DFT results

## ordered Sn$_{0.6}$Ge$_{0.4}$ in #44, at a pressure of 1 GPa
AM05 results
volume: 29.6 Å³ per atom

## Sc$_{2}$RuPt in #123, +3% equibiaxial strain in (100), other strain components zero
PBEsol results
softest optical mode frequency at q = 0 (negative if unstable): 111.8 cm⁻¹

## ordered Bi$_{2}$Se$_{0.5}$S$_{1.5}$Te in #6
OFR2 results
remark: doubtful: it includes the strain energy of another functional's geometry
energy relative to the composition-weighted average of Bi$_{2}$Se$_{2}$Te and Bi$_{2}$S$_{2}$Te in their R$\bar{3}$m forms: 0.420 meV per atom

## ordered Mg$_{0.5}$Cd$_{0.5}$S$_{0.5}$Te$_{0.5}$ in #25, biaxially strained by -1.5% in the (001) plane
revPBE0 results
computed bandgap energy: 2.57 eV